DFT results

GGA-PBE run on Pd3Co3GeSi2 (P-6) finished: net magnetic moment = 0.2 μB per atom